Simulation summary

InGaZnO4 in a low-density amorphous state at 5.53 g/cm³, Ga atom (bonded to 4 O at 1.80 to 1.88 Å), melt-quench model no. 1, without defects | r2SCAN with semicore states (remark: such values missed their lab check; a learned potential made the glass) | C_Q(⁷¹Ga): -11.8 MHz